First-principles data

## hydroxylated monoclinic HfO2(-111), with 2.3 terminal OH and 2.3 bridging OH per nm², band of the bend of OH bonded to two Hf (the 2nd highest in wavenumber of 4 such; one mode per cell) at the reacting site after the step O-H* + O-Hf(OH)3* → (O)2Hf(OH)2* + H2O (earlier: HfCl4 binds at O-H and loses Cl as HCl, then H2O replaces the grafted group's Cl with OH, releasing HCl (three times)), 1.3 nm² cell
rev-vdW-DF2 results
remark: such values missed their lab check in r2SCAN+rVV10; the product may have lower forms
harmonic wavenumber: 932 cm-1

## In-Ga-Zn oxide (amorphous, 4:1:1 metal atomic ratio), O atom (bonded to 3 In; 3.43 Å from the defect) at an O vacancy with one H 2.5 Å away (charge -1; as H on metal; the missing O was bonded to 4 In; the metals nearest to the vacant site are In at 1.9 Å, In at 2.0 Å, In at 2.0 Å, In at 2.4 Å and In at 3.7 Å)
r2SCAN results
remark: not checked against measurements; a learned potential made the glass; the structure isn't a minimum in HSE06; it may ionize in a larger cell; metals trap two of the electrons, and in HSE06 such forms are almost never as stable as charge +1; includes a lasting rearrangement of the glass; without the cell's charged background, about 0.2 eV higher per unit of positive charge; with the core hole its sign may differ
initial-state O 1s binding-energy shift (relative to its element's mean in the defect-free film): -0.18 eV
initial-state O 1s binding-energy shift (relative to the same atom without the defect): 0.02 eV

## scission of surface-bound CHC(O)CCHCHC into surface-bound CCHCHCCO and CH on Pt(111)
optB88-vdW//rev-vdW-DF2 results
remark: the same calculation in rev-vdW-DF2 missed its lab check
activation barrier from the adsorbed reactant: 0.98 eV

## zinc-blende InP (space group F-43m), Ti migration by the interstitial mechanism, path: the lowest for long-range travel, charge +4
r2SCAN results
remark: this method missed its lab check
lowest principal value of the saddle's elastic dipole less the ground state's orientation average (positive if it expands the crystal): 0.0 eV
middle principal value of the saddle's elastic dipole less the ground state's orientation average (positive if it expands the crystal): 2.4 eV
highest principal value of the saddle's elastic dipole less the ground state's orientation average (positive if it expands the crystal): 2.4 eV

## amorphous InGaZnO4 with 6.9 OH/nm², band of the bend of OH bonded to two Zn (mixed with the Mo-O stretch of O bonded to Ga and Mo; one mode per cell) at the reacting site before the step O-H* + O-MoO2Cl* → (O)2MoO2* + HCl (earlier: MoO2Cl2 binds at O-H and loses Cl as HCl), 1.2 nm² cell
PBEsol results
remark: not checked against measurements; one small patch, and a learned potential made the glass; rough, from few k-points
infrared intensity (per cell, summed over both in-plane directions): 400 km/mol

## 4H-silicon carbide, N dopant on a C site complexed with a N dopant on a C site, in its lowest form at each charge
HSE06 results
remark: the pair may not be bound; its two charges lie on unlike sites or axes; it may have changed its form; a charge isn't stable at this strain; not checked against measurements
transition level above the valence band top at +2% biaxial strain in the (001) plane (+1/0): 2.146 eV
transition level above the valence band top at +1% strain under uniaxial stress along [100] in the most favourable orientation (+1/0): 2.649 eV

## Al3Pt2 (space group P-3m1, no. 164), isolated [10-10] wire in vacuum, 0.75 nm in diameter,, 20 atoms per repeat, as Al12Pt8
RPBE on rescaled r2SCAN geometries results
remark: not checked against measurements; partly reconstructed from the ideal cut; a lower structure may have been missed
excess energy over the bulk crystal (0 K): 0.815 eV/atom
excess energy per nominal surface area (0 K): 1.49 J/m²

## bixbyite yttrium oxide, Pd in an interstitial position, in the lowest form on its migration path
PBEsol results
remark: a rival form or path lies close; not checked against measurements
lowest principal value of the elastic dipole (positive if it expands the crystal) (charge 0): 10.1 eV
middle principal value of the elastic dipole (positive if it expands the crystal) (charge 0): 13.4 eV
highest principal value of the elastic dipole (positive if it expands the crystal) (charge 0): 20.0 eV

## V_O near the a-La2O3/a-HfO2 interface, 1.5 Å into the amorphous La2O3 from interface 2, at a site bonded to 1 Hf + 2 La
HSE06 results
remark: one site in one model; the glass itself may hold the carrier; a lower structure may be missing; this method missed its lab check
transition level above valence band of amorphous La2O3 (+2/+1): 3.78 eV
transition level below conduction band of amorphous La2O3 (+2/+1): 0.95 eV
transition level above valence band of amorphous HfO2 (+2/+1): 4.51 eV
transition level below conduction band of amorphous HfO2 (+2/+1): 1.04 eV

## HfO2/SiO2 on Si(001), O atom (bonded to 1 Si at 1.56 Å and 1 Hf at 2.01 Å with an angle of 126°; 5.9 Å from the defect's centre; 0.1 Å into the amorphous HfO2 from the SiO2/HfO2 interface nearest the channel's upper face) at an O vacancy (charge 0; 0.9 Å into the amorphous SiO2 from the SiO2/HfO2 interface nearest the channel's upper face) in a stack
PBEsol ΔSCF on HSE06 geometries results
remark: atoms' shifts narrowly missed their lab check; one small model of the interface; includes a wider rearrangement of the stack; its carriers may lie in a trap of the stack's own; atoms move off their sites; a lower structure may be missing; includes this model's interface dipole
core-level O 1s binding-energy shift (relative to the mean line inside the amorphous SiO2 on the channel's upper face without the defect): -1.48 eV
initial-state part of the O 1s shift (relative to the mean line inside the amorphous SiO2 on the channel's upper face without the defect): -1.04 eV
final-state (screening) part of the O 1s shift (relative to the mean line inside the amorphous SiO2 on the channel's upper face without the defect): -0.44 eV

## atomic O adsorbed on Ru(0001) precovered with 2.9 PF3 per nm², 1.02 nm² cell
optB88-vdW//rev-vdW-DF2 results
remark: the same calculation in rev-vdW-DF2 missed its lab check on clean surfaces
formation energy (against H2O(g) and H2(g)): -0.63 eV
change in adsorption energy from the clean surface (positive if weaker): 0.05 eV

## the third intermediate in the aqueous cleavage of the Si-O bond of Si-OH at a corner of the cage Si4O6, whose other corners bear H (a cluster model of SiO2) by acid hydrolysis with H3O⁺, 3 further explicit waters, etchant at 1 mol/L, associative path; at this point: adduct
ωB97M-V/SMD//B3LYP-D4 results
Si-O Wiberg bond order (bond to the leaving group): 0.37
intrinsic atomic orbital charge on the central Si: 1.88 e
intrinsic atomic orbital charge on the leaving O: -0.68 e

## aluminum antimonide, Mo dopant on an Al site, charge +1, 2 unpaired electrons, no free-carrier scattering, 1e20 defects/cm³
PBEsol (partly with r2SCAN force constants) + T-matrix and Boltzmann transport results
remark: the same calculation in r2SCAN missed its lab check on dopants that give free carriers; leaves out scattering by the defect's spin or reorientation
mean phonon-defect scattering rate from the mass change alone (0.5 THz): 0.029 ns⁻¹
mean phonon-defect scattering rate from the mass change alone (1 THz): 0.86 ns⁻¹
mean phonon-defect scattering rate from the mass change alone (1.5 THz): 18 ns⁻¹
mean phonon-defect scattering rate from the mass change alone (2 THz): 15 ns⁻¹
mean phonon-defect scattering rate from the mass change alone (3 THz): 3.8 ns⁻¹

## a-Ga2O3, O atom (bonded to 3 Ga at 1.86 to 1.94 Å), defect-free, quenched sample 7
r2SCAN with semicore states results
remark: such values missed their lab check; a learned potential made the glass
quadrupole coupling C_Q of ¹⁷O: 5.14 MHz

## elementary step MoP(PF3)4* → Mo(PF3)4* + P* on β-Mo2N(001) (Mo/N termination)
optB88-vdW//rev-vdW-DF2 results
remark: this method puts whole depositions too far uphill; a pose with a barely broken bond is lower
reaction energy (each species adsorbed separately): -1.05 eV

## trimolybdenum silicide (space group Pm-3n, no. 223), Rh dopant on a Si site
r2SCAN results
remark: not checked against measurements
solution energy (against bulk Rh and bulk Si): 1.32 eV

## bare (111)-oriented Rh, band of the bend of CH bonded to two C and Rh (mixed with the C-C stretch of CH bonded to two C and Rh; the highest in wavenumber of 6 such; 2 modes per cell) at the reacting site before the step C5H5* + H* → CpH (earlier: CpH dissociates at a bond to H), 1.0 nm² cell
rev-vdW-DF2 results
remark: such values missed their lab check in r2SCAN+rVV10
harmonic wavenumber (intensity-weighted mean): 1337 cm-1

## amorphous In-Ga oxide (In:Ga = 2:1), O atom (bonded to 3 In and 1 Ga at 2.06 to 2.24 Å), defect-free, quenched sample 4
r2SCAN with semicore states results
remark: such values missed their lab check; a learned potential made the glass
quadrupole coupling C_Q of ¹⁷O: -1.88 MHz

## solid Sr(C12H26O6)(hfac)2 (C12H26O6 has SMILES COCCOCCOCCOCCOCCOC), molecular crystal, space group C2/c, 4 formula units per primitive cell, hypothetical packing copied from the Ba analogue
rev-vdW-DF2 results
remark: this method missed its lab check on differences between like compounds; this functional's sublimation energies depend on the pseudopotentials
static sublimation energy (no vibrations): 150.5 kJ/mol
sublimation enthalpy at 298 K (estimated as the static energy minus 2RT): 145.5 kJ/mol
energy to separate the crystal into unrelaxed molecules: 165.5 kJ/mol
energy change of a free molecule on relaxing from its shape in the crystal: -15.0 kJ/mol

## Co on the Mo site at the (114)[1-10] symmetric tilt grain boundary in C11b MoSi2, substituting on the most open Mo site, one solute atom per 0.81 nm²
r2SCAN results
remark: not checked against measurements
segregation energy from a substitutional site in bulk MoSi2 (negative if bound): -1.74 eV

## Al-site Zn near the a-Al2O3/a-InGaZn4O7 interface, 0.9 Å into the amorphous Al2O3 from interface 2, at a site bonded to 5 O
HISS results
remark: one site in one model; shallow levels aren't counted
stable charge with the Fermi level at the VBM of amorphous InGaZn4O7: 1 e
stable charge with the Fermi level at the CBM of amorphous InGaZn4O7: -1 e

## the second transition state in the aqueous cleavage of the Zr-O bond of ZrF3-OSi(OH)3 (a cluster model of a silicate of Zr) by F⁻, 3 further explicit waters, etchant at 1 mol/L, a path on which the metal first binds the new group; at this point: 2 H transfers
B3LYP-D4/C-PCM results
Zr-O distance (bond to the leaving group): 2.248 Å
magnitude of the imaginary frequency: 695 cm-1

## a single Na adatom on bare monoclinic ZrO2(-111)
transition-state theory on r2SCAN+rVV10 results
remark: this method missed its lab check on barriers
rate per path of hopping in the second easiest direction (25 °C): 430 s⁻¹
rate per path of hopping in the second easiest direction (100 °C): 58000 s⁻¹
rate per path of hopping in the second easiest direction (250 °C): 1.6e+07 s⁻¹
rate per path of hopping in the second easiest direction (400 °C): 3.5e+08 s⁻¹

## gas-phase dissociation Y(NH2)(NMe2)2⁺ → Y(NMe2)2⁺ + NH2
ωB97M-V//ωB97X-D3(BJ) results
remark: not checked against measurements
dissociation energy at 0 K: 2.36 eV